First-principles data

Within optB88-vdW//rev-vdW-DF2, CHNH* → HCN* + H* on the Si/Ti-terminated C54-TiSi2(131) surface (lattice parameters a < b < c) (remark: not checked against measurements; the surface itself rearranges) is found to have an energy change of the surface reaction, each species adsorbed on its own of 0.25 eV. a vacancy of O at the 180° domain wall on (100) in polar orthorhombic (Pca21) ZrO2 (with the tetragonal pattern reversed and the polar layers in register, charge +2, defect at (0.25, 0.75, 0.25) of the non-polar parent's cell, 3-fold O site, one defect per 51 Å² of wall) was studied in LDA on r²SCAN+rVV10 geometries (remark: not checked against measurements; the wall slides freely from some places; the wall is held partway through a step, so it depends on the defects' spacing; uncorrected for its images' field, which can attract the wall), where its domain-wall binding energy of the defect (positive = bound) equals 0.956 eV. Within HSE06 (relaxed in HSE06) + transition-state theory with r²SCAN prefactors, oxygen vacancy in amorphous mixed In–Zn oxide, metal ratio In:Zn = 1:5 (independent structural model 1 with 150 atoms) (remark: a learned potential made the glass; not checked against measurements; corrected for the glass's own relaxation) is found to have a common logarithm of the defect's effective diffusion coefficient in cm² s⁻¹, 100 °C, EF = EC, trapping at charge 0 included of -16.1, a common logarithm of the defect's effective diffusion coefficient in cm² s⁻¹, 200 °C, EF = EC, trapping at charge 0 included of -12.9, a common logarithm of the defect's effective diffusion coefficient in cm² s⁻¹, 300 °C, EF = EC, trapping at charge 0 included of -10.7 and a common logarithm of the defect's effective diffusion coefficient in cm² s⁻¹, 400 °C, EF = EC, trapping at charge 0 included of -9.2. Within HISS, V_N defect in the interface region of Si4O5N2 on Si(001) (1.7 Å from interface 1 in a-Si4O5N2, coordinated by 3 Si) (remark: one site in one model; shallow levels aren't counted) is found to have a most stable defect charge state with the Fermi energy at the top of the silicon valence band of 1 e and a q at EF = E_CBM of Si of -1 e. Within DFT-r2SCAN, Y:Hf0.5Zr0.5O2 in the antipolar Pbca phase, 6.25 cation% Y, with compensating V_O on 1.56% of O sites (-2% biaxial strain relative to the polar phase's (111) plane, lowest-energy orientation for this phase, one Hf15Zr15Y2O63 SQS cell) (remark: not checked against measurements) is found to have a total energy difference with respect to the Pca2_1 ferroelectric film of -9.8 meV per formula unit. an isolated neutral He–Ar atom pair (lowest-energy electronic solution found, interaction potential in units of the bare nucleus–nucleus Coulomb energy) was studied in scalar-relativistic r²SCAN (remark: this method missed its lab check on noble gases' repulsion below 80 eV), where its ratio of the interatomic potential to the unscreened nuclear Coulomb repulsion at 0.25 Å equals 0.300, its ratio of the interatomic potential to the unscreened nuclear Coulomb repulsion at 0.3 Å equals 0.255, its ratio of the interatomic potential to the unscreened nuclear Coulomb repulsion at 0.35 Å equals 0.214, its ratio of the interatomic potential to the unscreened nuclear Coulomb repulsion at 0.4 Å equals 0.179, its ratio of the interatomic potential to the unscreened nuclear Coulomb repulsion at 0.45 Å equals 0.149 and its ratio of the interatomic potential to the unscreened nuclear Coulomb repulsion at 0.5 Å equals 0.125. Within transition-state theory on rev-vdW-DF2//r²SCAN+rVV10, the reaction O-H* + MoCl5 → O-MoCl4* + HCl at a full inhibitor layer of trimethoxy(propyl)silane (bound by Si(nPr)(OMe)3 + H* → SiC5H13O2* + CH4O; 1.8 per nm²) on TiN(111), with a full layer of O in the places of the next N, and H on one O in three (1.62 nm² cell, gas at 10 Pa) (remark: not checked against measurements; each molecule is taken to wait as the bound ion; from a constrained structure, not a true saddle; the adsorbed precursor is ionized, so this holds only at about one per cell; with estimated vibrations) is found to have a log10 of the net turnover frequency in s⁻¹ at 250 °C, neglecting competing reactions of 4.0, a log10 of the net turnover frequency in s⁻¹ at 400 °C, neglecting competing reactions of 3.7 and a log10 of the net turnover frequency in s⁻¹ at 550 °C, neglecting competing reactions of 3.2. AlCl3 adsorbed on bare Si(111), with adatoms and rest atoms (2×2) (coverage 0.65 per nm², intact) was studied in RPBE-D3//r²SCAN+rVV10 (remark: the same calculation in r2SCAN+rVV10 missed its lab check; counts from the monomer, though the vapour can be largely dimers), where its adsorption energy, negative when adsorption is favourable equals -1.76 eV. Within r²SCAN+rVV10 with PBEsol's Born charges and ε∞, the Ruddlesden-Popper form of Sr4Ti3O10 ((001) film clamped to the lattice of SrMoO3, space group Aea2, the ideal Ruddlesden-Popper cell's axes a ≤ b, single domain at 0 K and fixed strain) (remark: this method missed its lab check; the cell is polar, so this may be a frozen ferroelectric's response; its symmetry isn't settled) is found to have a through-thickness large-signal dielectric constant κ for a ±1 MV/cm field swing of 30.2, an induced out-of-plane polarisation at a field of 1 MV/cm of 2.59 μC/cm2 and an electrostatic energy density stored at 1 MV/cm along the film normal of 1.29 J/cm³. Within scalar-relativistic r²SCAN, an isolated neutral Be–W atom pair (lowest-energy state found, with respect to the isolated atoms) (remark: not checked against measurements; lacks spin-orbit coupling, which matters here) is found to have a two-body interaction energy at 0.7 Å separation of 158.4 eV, a two-body interaction energy at 0.8 Å separation of 95.81 eV, a two-body interaction energy at 0.9 Å separation of 58.49 eV, a two-body interaction energy at 1 Å separation of 36.22 eV, a two-body interaction energy at 1.1 Å separation of 23.03 eV and a two-body interaction energy at 1.2 Å separation of 15.23 eV. Hf incorporated on the In sublattice next to a native O interstitial in IGZO (space group #10) (Ga and Zn ordered in rows, charge +2, spin 1/2, on the In site with 6 O at a mean 2.19 Å, about Cs symmetry, nucleus: In with 6 O at 2.16 to 2.24 Å, 4.76 Å from the atom with the most spin) was studied in DD-PBE0 on HSE06 geometries (remark: the isotropic part lacks core polarization), where its ¹¹⁵In isotropic hyperfine constant equals -7.18 MHz and its axial component of the ¹¹⁵In hyperfine tensor, (A∥ − a_iso)/2 equals 0.17 MHz. Within optB88-vdW on rev-vdW-DF2 geometries, an ordered monolayer of the phosphonic acid C4H11O3P (R-PO(OH)2 → RPO3* + H2, R = butyl) on pristine (111) facet of Cu (Γ = 5.21 molecules nm⁻², 2/cell) (remark: not checked against measurements; includes a rearrangement of the surface; without spin, though the layer may be magnetic) is found to have a ΔE_rxn per molecule (vs uncoated surface + gas, negative if favourable) of -0.87 eV.